Mn23C6 (Fm-3m, #225) / r²SCAN / field gradient Vzz (C) 0.65 ×10²¹ V/m² / field gradient's asymmetry (C) 0.93
La3AgAl3 (C2/m, #12) / r²SCAN / field gradient Vzz (Ag) -3.55 ×10²¹ V/m² / field gradient's asymmetry (Ag) 0.36
TlLaI (R-3m, #166) / r²SCAN+rVV10 / field gradient Vzz (Tl) -2.43 ×10²¹ V/m² / field gradient's asymmetry (Tl) 0.00 / field gradient Vzz (La) 2.26 ×10²¹ V/m² / field gradient's asymmetry (La) 0.00 / quadrupole coupling size (La) 11.3 MHz / highest NQR line (La) 2.42 MHz
Ba2Au4ZnGe3 (P-4m2, #115) / r²SCAN / field gradient Vzz (Ba) -2.11 ×10²¹ V/m² / field gradient's asymmetry (Ba) 0.75 / quadrupole coupling size (Ba) 12.1 MHz / highest NQR line (Ba) 6.57 MHz / field gradient Vzz (Zn) 4.39 ×10²¹ V/m² / field gradient's asymmetry (Zn) 0.00
K4MgZnSn2 (C2/m, #12) / r²SCAN / field gradient Vzz (K) -1.10 ×10²¹ V/m² / field gradient's asymmetry (K) 0.61 / quadrupole coupling size (K) 1.61 MHz / highest NQR line (K) 0.852 MHz / field gradient Vzz (Mg) -4.14 ×10²¹ V/m² / field gradient's asymmetry (Mg) 0.16
PaHTeS (R3m) / r²SCAN+rVV10 / field gradient Vzz (Pa) 21.8 ×10²¹ V/m² / field gradient's asymmetry (Pa) 0.00 / field gradient Vzz (H) -0.54 ×10²¹ V/m² / field gradient's asymmetry (H) 0.00 / quadrupole coupling size (H) 0.038 MHz / highest NQR line (H) 0.028 MHz
Na4SiS4 (P-42_1c, #114) / r²SCAN / field gradient Vzz (Na) -0.83 ×10²¹ V/m² / field gradient's asymmetry (Na) 0.47 / quadrupole coupling size (Na) 2.09 MHz / highest NQR line (Na) 1.08 MHz / field gradient Vzz (Si) 0.35 ×10²¹ V/m² / field gradient's asymmetry (Si) 0.00
La8CoRuPt2 (P2/m, #10) / r²SCAN / field gradient Vzz (Co) 4.66 ×10²¹ V/m² / field gradient's asymmetry (Co) 0.73 / quadrupole coupling size (Co) 47.3 MHz / highest NQR line (Co) 9.57 MHz / field gradient Vzz (Ru) 8.27 ×10²¹ V/m² / field gradient's asymmetry (Ru) 0.50
YCu2Zn10 (Fmmm) / r²SCAN / field gradient Vzz (Y) -2.52 ×10²¹ V/m² / field gradient's asymmetry (Y) 0.52 / field gradient Vzz (Cu) -1.28 ×10²¹ V/m² / field gradient's asymmetry (Cu) 0.68 / quadrupole coupling size (Cu) 6.80 MHz / highest NQR line (Cu) 3.66 MHz
Y3HfSb4 (P2/c, #13) / r²SCAN+rVV10 / field gradient Vzz (Hf) 1.57 ×10²¹ V/m² / field gradient's asymmetry (Hf) 0.07 / quadrupole coupling size (Hf) 128 MHz / highest NQR line (Hf) 27.4 MHz
Al(HPO4)(H2PO4)·H2O (P2_1/c, #14) / r²SCAN+rVV10 / field gradient Vzz (Al) 0.22 ×10²¹ V/m² / field gradient's asymmetry (Al) 0.85 / quadrupole coupling size (Al) 0.796 MHz / highest NQR line (Al) 0.216 MHz
YRuCu (Imma) / r²SCAN / field gradient Vzz (Y) -1.98 ×10²¹ V/m² / field gradient's asymmetry (Y) 0.31 / field gradient Vzz (Ru) -4.53 ×10²¹ V/m² / field gradient's asymmetry (Ru) 0.38 / quadrupole coupling size (Ru) 50.4 MHz / highest NQR line (Ru) 14.7 MHz